DFT results

1. BeHgS2 (space group Cm), -0.75% biaxial strain in the (001) plane: hybrid DFT (HSE06) calculated E_g (direct) 2.076 eV
2. As4Ba3Zn2 (space group C2/m), lattice fixed to that of Ba3Zn2P4: HISS (remark: doubtful) calculated E_g (direct) 0.338 eV
3. Ca5SSe4 (space group Immm): DFT (PBEsol) calculated E_g (direct) 2.186 eV
4. Cu2S2Se2SiZn (space group Fmm2), (001) biaxial strain, ε_∥ = -3%, ε_⊥ = 0: hybrid DFT (HSE06) calculated E_g (direct) 2.265 eV, average of the two in-plane principal stresses (tension taken as positive) -5.609 GPa
5. Cd2KMg2P3 (space group R-3m): DFT (PBEsol) calculated E_g (direct) 0.666 eV
6. AlAs2Ga4P3 (space group R3m), ε_biax = +3% in the (10-10) plane: rMGGAC calculated E_g (direct) 2.157 eV
7. I4KLi2Na (space group I-42m): r2SCAN+SOC calculated E_g (direct) 4.112 eV
8. MoN6W2 (space group C222), P = 1 GPa: HSE03+SOC calculated E_g (direct) 1.399 eV
9. AgCsO2Pd (space group C2/m), lattice fixed to that of CsKPdO2: hybrid DFT (HSE06) calculated E_g (direct) 0.761 eV
10. lead zirconium oxide (space group Imma): r2SCAN+rVV10 calculated E_g (direct) 2.633 eV
11. AsBePSn (space group I2_12_12_1): DFT (r2SCAN) calculated E_g (direct) 1.197 eV
12. F4GaRb (space group P4/mmm): optB88-vdW calculated E_g (direct) 5.742 eV
13. CsRbTe (space group F-43m): RS-DDH calculated E_g (direct) 3.730 eV
14. NaMgBiO4 (space group I-4), at 20 GPa: M08-HX calculated E_g (direct) 4.966 eV
15. Cl2HK3 (space group P-3m1): hybrid DFT (HSE06) calculated E_g (direct) 5.296 eV
16. SSeZr (space group P2_1/m), ε_biax = +0.75% in the (100) plane: HSE06+D3 calculated E_g (direct) 1.685 eV, energy difference ΔE with respect to the unstrained lattice 1.301 meV per atom, average of the two in-plane principal stresses (tension taken as positive) 1.064 GPa